Computed values

Compound  Space group  Case  Functional  Result
ordered SnSe$_{1.5}$Te$_{0.5}$  P3m1, no. 156  lattice parameters set to Mo$_{2}$Se$_{3}$Te values  LDA  density of states within about 0.2 eV of the Fermi level 0.566 states/eV per atom
CdZn$_{5}$S$_{3}$Se$_{3}$  P3m1, no. 156  shear strain of +2.25% between the [1$\bar{1}$00] and [11$\bar{2}$0] directions  GGA-PBE  mean distance to the nearest neighbour 2.414 Å; shortest distance from Zn to its first shell of neighbours 2.345 Å; longest distance from Zn to its first shell of neighbours 2.480 Å
FeCoPtRh  Pmmm, no. 47  -  LDA  energy of formation -0.06 eV per atom
WIrO$_{4}$  Pmmm, no. 47  -  GGA-PBE  longest distance from W to its first shell of neighbours 2.061 Å
InGa$_{2}$B$_{3}$N$_{6}$  P3m1, no. 156  -  GGA-PBE  lattice constant a 2.958 Å; lattice constant c 14.89 Å; density 5.457 g/cm³; mean distance to the nearest neighbour 1.692 Å; shortest distance from In to its first shell of neighbours 2.047 Å; longest distance from In to its first shell of neighbours 2.118 Å
LaNi$_{4}$Cu  P$\bar{6}$m2, no. 187  -  GGA-PBE  density of states within about 0.2 eV of the Fermi level 0.930 states/eV per atom; spin polarisation near the Fermi level -46.66 %; largest spin moment on one atom 0.226 μB
Ba2Sn  Pnma  +1.5% uniaxial strain along [001]  MACE-MPA-0 (machine-learned potential)  volume 43.6 Å³ per atom
Ga$_{5}$AlAs$_{6}$  R3, no. 146  -  GGA-PBE  hole mass (harmonic mean over directions) 0.082 m_e; shear modulus (Hill average) 39.89 GPa; Young's modulus (Hill average) 98.51 GPa; elastic constant C11 120.3 GPa; elastic constant C12 39.03 GPa